2H-Si, (10-13) slab
functional: r²SCAN
specific surface energy: 1.58 J m-2
measured: Si (Fd-3m): surface energy = 1.23 J/m² ({111} implied)

SrPt2As2 (I4/mmm), (102) slab
functional: r²SCAN
remark: perhaps lowered by a distortion
specific surface energy: 0.42 J m-2

V6IrSi (Pm-3), (210) slab
functional: r²SCAN
specific surface energy: 2.82 J m-2

Zr3CdO (Cmcm), (001) slab
functional: r²SCAN
specific surface energy: 1.66 J m-2